DFT results

We ran HSE06 on the silicon atom jump along the Si³⁺–O–Si⁴⁺ linkage at the SiO₂/Si(110) interface (model D, crossing no. 28, Si–O–Si bond angle of 158°) and found that its reaction energy of the hop is 0.110 eV.